Calculated properties

Calculations on the F dopant at the O site of amorphous In-Ga-O with cation ratio In:Ga = 1:5 (O site, first coordination shell in the undefected structure: 3 Ga at 1.84, 1.84, 1.92 Å) with HSE06 (relaxed in HSE06) (remark: a learned potential made the glass; not checked against measurements; one site in one model; it settled at another place or with other bonds; includes a lasting rearrangement of the glass) yield a Fermi level, counted upwards from the conduction band minimum, at which the ion takes two electrons and parts into a neutral O vacancy and a distant ion (charge +1) of 0.32 eV.

Calculations on the F dopant at the O site of amorphous In-Zn-O with cation ratio In:Zn = 1:5 (O site, d(O–Zn) = 2.02, 2.04, 2.05 Å and d(O–In) = 2.30 Å in the defect-free cell) with HISS (remark: a learned potential made the glass; not checked against measurements; one site in one model) yield a Fermi level, counted upwards from the conduction band minimum, at which the ion takes two electrons and parts into a neutral O vacancy and a distant ion (charge +1) of 0.29 eV.

With HISS, we obtain for the Cl dopant at the O site of amorphous Ga-Zn-O with cation ratio Ga:Zn = 1:1 (site average) (remark: a learned potential made the glass; not checked against measurements) a Fermi level, counted upwards from the conduction band minimum, at which the ion takes two electrons and parts into a neutral O vacancy and a distant ion (charge +1) of -0.26 eV.

Calculations on one Cl atom replacing one O atom in amorphous In-Ga-Zn oxide (In:Ga:Zn atomic ratio 1:3:6) (O site originally coordinated by Ga (1.83 Å) and three Zn (1.94, 1.94 and 2.40 Å)) with DD-PBE0 (remark: a learned potential made the glass; not checked against measurements; one site in one model) yield a Fermi level, counted upwards from the conduction band minimum, at which the ion takes two electrons and parts into a neutral O vacancy and a distant ion (charge +1) of -0.32 eV.

Calculations on the F dopant at the O site of amorphous In-Zn-O with cation ratio In:Zn = 1:2 (at an O site originally bonded to Zn at 1.93 Å, Zn at 2.07 Å, Zn at 2.07 Å, Zn at 2.15 Å, Zn at 2.16 Å) with DFT (r2SCAN) (remark: a learned potential made the glass; not checked against measurements; one site in one model) yield a Fermi level, counted upwards from the conduction band minimum, at which the ion takes two electrons and parts into a neutral O vacancy and a distant ion (charge +1) of 0.93 eV.

With DFT (r2SCAN), we obtain for one Cl atom replacing one O atom in amorphous In-Ga-Zn oxide (In:Ga:Zn atomic ratio 5:1:3) (O site originally coordinated by Ga (1.88 Å) and three In (2.16, 2.18 and 2.23 Å)) (remark: a learned potential made the glass; not checked against measurements; one site in one model) a Fermi level, counted upwards from the conduction band minimum, at which the ion takes two electrons and parts into a neutral O vacancy and a distant ion (charge +1) of 0.65 eV.

Calculations on substitutional F at the O site in amorphous In2O3 (site average) with DFT (r2SCAN) (remark: a learned potential made the glass; not checked against measurements; the sites that gave a value needn't be typical; some of the neutral vacancies are shallow in r2SCAN, and may ionise in a larger cell) yield a Fermi level, counted upwards from the conduction band minimum, at which the ion takes two electrons and parts into a neutral O vacancy and a distant ion (charge +1) of 1.08 eV.

Calculations on the F dopant at the O site of amorphous Ga-Zn-O with cation ratio Ga:Zn = 5:1 (O site, d(Ga–O) = 1.81, 1.92 Å and d(Zn–O) = 2.02 Å in the defect-free cell) with hybrid DFT (HSE06) (remark: a learned potential made the glass; not checked against measurements; one site in one model) yield a Fermi level, counted upwards from the conduction band minimum, at which the ion takes two electrons and parts into a neutral O vacancy and a distant ion (charge +1) of 0.10 eV.

Calculations on the Cl dopant at the O site of amorphous In-Ga-O with cation ratio In:Ga = 1:2 (O site, d(Ga–O) = 1.94, 1.97 Å and d(In–O) = 2.19 Å in the defect-free cell) with HISS (remark: a learned potential made the glass; not checked against measurements; one site in one model) yield a Fermi level, counted upwards from the conduction band minimum, at which the ion takes two electrons and parts into a neutral O vacancy and a distant ion (charge +1) of 0.58 eV.

Calculations on F on O's site in amorphous In-Zn oxide (In:Zn = 1:3) (at an O site originally bonded to Zn at 1.92 Å, Zn at 1.96 Å, Zn at 1.99 Å, Zn at 2.02 Å) with HISS (remark: a learned potential made the glass; not checked against measurements; one site in one model; includes a lasting rearrangement of the glass) yield a Fermi level, counted upwards from the conduction band minimum, at which the ion takes two electrons and parts into a neutral O vacancy and a distant ion (charge +1) of 0.89 eV.

With HISS, we obtain for F on O's site in amorphous In-Zn oxide (In:Zn = 1:1) (at an O site originally bonded to Zn at 1.96 Å, In at 2.02 Å, In at 2.14 Å) (remark: a learned potential made the glass; not checked against measurements; one site in one model) a Fermi level, counted upwards from the conduction band minimum, at which the ion takes two electrons and parts into a neutral O vacancy and a distant ion (charge +1) of 0.59 eV.

With hybrid DFT (HSE06), we obtain for one F atom replacing one O atom in amorphous In-Ga-Zn oxide (In:Ga:Zn atomic ratio 4:1:1) (site average) (remark: a learned potential made the glass; not checked against measurements; the sites that gave a value needn't be typical; some of the neutral vacancies are shallow in r2SCAN, and may ionise in a larger cell) a Fermi level, counted upwards from the conduction band minimum, at which the ion takes two electrons and parts into a neutral O vacancy and a distant ion (charge +1) of 0.86 eV.